a-ZrO2 with a largely disordered LaNb overlayer, interfacial oxygen 7 nm⁻² by DFT (r2SCAN) (remark: a learned potential made the glass; this method failed its lab check) => effective work function of the metal on the dielectric 3.437 eV
a-ZrO2 with a crystalline Ir overlayer, interfacial oxygen 2 nm⁻² by DFT (r2SCAN) (remark: a learned potential made the glass; this method failed its lab check) => effective work function of the metal on the dielectric 5.327 eV
a-Al2O3 with a crystalline Hf3Ti overlayer, interfacial oxygen 2 nm⁻² by DFT (r2SCAN) (remark: a learned potential made the glass; this method failed its lab check) => effective work function of the metal on the dielectric 3.725 eV
a-ZrO2 with a Cu3Al overlayer by DFT (r2SCAN) (remark: a learned potential made the glass; this method failed a lab check: effective work function on HfO₂) => effective work function of the metal on the dielectric 3.921 eV
a-SiO2 with a Mn3Ir overlayer by DFT (r2SCAN) (remark: a learned potential made the glass) => effective work function of the metal on the dielectric 4.602 eV, metal work function after separation from the dielectric 4.640 eV, work of adhesion Wad for rigid separation 1.064 J/m^2
a-HfO2 with a largely disordered Zn3Hf overlayer, interfacial oxygen 2 nm⁻² by DFT (r2SCAN) (remark: a learned potential made the glass; this method failed its lab check) => effective work function of the metal on the dielectric 3.748 eV
a-HfO2 with a crystalline Mo3ZrN4 overlayer by DFT (r2SCAN) (remark: a learned potential made the glass; this method failed its lab check) => effective work function of the metal on the dielectric 3.686 eV
a-HfO2 with a crystalline ZrN overlayer, interfacial oxygen 7 nm⁻² by DFT (r2SCAN) (remark: a learned potential made the glass; this method failed its lab check) => effective work function of the metal on the dielectric 4.503 eV
a-ZrO2 with a CrSi3 overlayer by DFT (r2SCAN) (remark: a learned potential made the glass; this method failed a lab check: effective work function on HfO₂) => effective work function of the metal on the dielectric 3.848 eV
a-HfO2 with a BeTa overlayer by DFT (r2SCAN) (remark: a learned potential made the glass; this method failed a lab check: effective work function on HfO₂) => effective work function of the metal on the dielectric 3.683 eV
a-ZrO2 with a crystalline HfYN2 overlayer, interfacial oxygen 7 nm⁻² by DFT (r2SCAN) (remark: a learned potential made the glass; this method failed its lab check) => effective work function of the metal on the dielectric 5.635 eV
a-HfO2 with a CoPt overlayer by DFT (r2SCAN) (remark: a learned potential made the glass; this method failed a lab check: effective work function on HfO₂) => effective work function of the metal on the dielectric 4.768 eV
a-SiO2 with a Ni3Ta overlayer by DFT (r2SCAN) (remark: a learned potential made the glass) => effective work function of the metal on the dielectric 4.322 eV, metal work function after separation from the dielectric 4.468 eV, work of adhesion Wad for rigid separation 0.911 J/m^2
a-ZrO2 with a crystalline Mo3WC4 overlayer, interfacial oxygen 4.5 nm⁻² by DFT (r2SCAN) (remark: a learned potential made the glass; this method failed its lab check) => effective work function of the metal on the dielectric 4.318 eV
largely disordered LaZr on amorphous Al2O3 with 4.5 O/nm² between them by DFT (r2SCAN) (remark: a learned potential made the glass; this method failed its lab check) => effective work function of the metal on the dielectric 3.244 eV
Zr3Pt on amorphous ZrO2 by DFT (r2SCAN) (remark: a learned potential made the glass; this method failed a lab check: effective work function on HfO₂) => effective work function of the metal on the dielectric 3.664 eV
a-ZrO2 with a Sb3Sr overlayer by DFT (r2SCAN) (remark: a learned potential made the glass; this method failed a lab check: effective work function on HfO₂) => effective work function of the metal on the dielectric 3.826 eV
largely disordered Hf3Pt on amorphous ZrO2 with 2 O/nm² between them by DFT (r2SCAN) (remark: a learned potential made the glass; this method failed its lab check) => effective work function of the metal on the dielectric 3.734 eV
crystalline HfZrC2 on amorphous HfSiO4 with 7 O/nm² between them by DFT (r2SCAN) (remark: a learned potential made the glass; this method failed its lab check) => effective work function of the metal on the dielectric 3.991 eV
a-HfO2 with an AuW overlayer by DFT (r2SCAN) (remark: a learned potential made the glass; this method failed a lab check: effective work function on HfO₂) => effective work function of the metal on the dielectric 4.493 eV
a-HfO2 with a crystalline NbOs overlayer, interfacial oxygen 2 nm⁻² by DFT (r2SCAN) (remark: a learned potential made the glass; this method failed its lab check) => effective work function of the metal on the dielectric 4.137 eV
crystalline Al3V on amorphous HfO2 with 4.5 O/nm² between them by DFT (r2SCAN) (remark: a learned potential made the glass; this method failed its lab check) => effective work function of the metal on the dielectric 3.551 eV
a-SiO2 with a Ti3Ni overlayer by DFT (r2SCAN) (remark: a learned potential made the glass) => effective work function of the metal on the dielectric 3.731 eV, metal work function after separation from the dielectric 3.518 eV, work of adhesion Wad for rigid separation 3.028 J/m^2
a-ZrO2 with a crystalline Ru3Ni overlayer, interfacial oxygen 7 nm⁻² by DFT (r2SCAN) (remark: a learned potential made the glass; this method failed its lab check) => effective work function of the metal on the dielectric 5.177 eV